unsupported (001) nanosheet comprising 6 cationic layers of m-ZrO2 (P21/c), bare by r²SCAN on r²SCAN+rVV10 geometries (remark: not checked against measurements) => γ_surf (mean of both faces) 1.58 J/m², energy above the bulk monoclinic (P21/c) polymorph 441.2 meV per cation, absolute vacuum-level difference between the two surfaces 0.00 eV
alpha-quartz silicon dioxide [P3221, no. 154], pair made of a substitutional C impurity at the O site and a substitutional C impurity at the Si site (C_O–C_Si), charge -1, spin 1/2, about C1 symmetry, nucleus: O with 2 Si at 1.58 to 1.65 Å, 2.66 Å from the atom with the most spin by HSE06 hybrid DFT (remark: this charge is never the stable one) => smallest-magnitude principal value of the ¹⁷O hyperfine tensor -8.37 MHz, principal component of A(¹⁷O) with the second-largest magnitude -8.42 MHz, ¹⁷O HFC principal value A_ii (greatest in magnitude) -16.3 MHz, core-polarization contribution to the ¹⁷O isotropic hyperfine coupling constant 1.61 MHz
bare noncrystalline Al2O3, MoF6 adsorbed, 1.11 nm² cell, gas at 10 Pa by transition-state theory on r²SCAN+rVV10 (remark: one patch of a glass that a learned potential made; the adsorbed molecule has a nearly broken bond) => log10 θ_eq of the intact molecule at 250 °C, neglecting reactions 0.0
molybdenum (Mo) [Im-3m, no. 229], unsupported (100) film with a thickness of 0.63 nm, made, 4 atomic layers, with 10.1 H atoms/nm² adsorbed in an ordered layer on the top face, 300 K, current along [001] by PBEsol on rescaled r²SCAN geometries (remark: not checked against measurements) => width-normalised ballistic conductance for a chemical potential shift of -0.2 eV 10.3 G₀/nm, width-normalised ballistic conductance for a chemical potential shift of -0.1 eV 9.65 G₀/nm, width-normalised ballistic conductance for a chemical potential shift of +0.1 eV 7.95 G₀/nm, width-normalised ballistic conductance for a chemical potential shift of +0.2 eV 7.06 G₀/nm
isolated neutral Co–Pt atom pair, lowest electronic state found, positive if the Pt end is positive by scalar-relativistic r²SCAN => μ(R = 0.35 Å) 0.17 D, μ(R = 0.4 Å) 1.98 D, μ(R = 0.45 Å) 3.05 D, μ(R = 0.5 Å) 3.78 D, μ(R = 0.6 Å) 0.73 D, μ(R = 0.7 Å) 0.22 D
monoclinic hafnia [P21/c, no. 14], substitutional Mo impurity at the Hf site (Mo_Hf), net spin 1 μB at charge +1 and 2 μB at charge 0 by DD-r²SCAN => configuration coordinate displacement ΔQ for the +1/0 transition 1.87 amu^½ Å, maximum atomic displacement between charge states +1 and 0 0.11 angstrom
tantalum disilicide (TaSi2) [P6222, no. 180], Si interstitial (Si_i) by RPBE (remark: not checked against measurements) => effective E_f of the defect in stoichiometric material at 300 °C 4.02 eV
clean (0001) surface of ruthenium, reaction AlMe3 → AlMe2* + Me* (AlMe3 = trimethylaluminium) at a full inhibitor layer of bis(dimethylamino)dimethylsilane (bound by SiMe2(NMe2)2 → SiC6H17N2* + ½ H2; 1.9 per nm²), less one molecule per cell,, 1.57 nm² cell by r²SCAN+rVV10 (remark: not checked against measurements; an unconfirmed saddle) => E_TS relative to the separated reactants -2.25 eV